We ran r2SCAN on YB₃C₃ [#67] and found that its E_f is -0.32 eV per atom.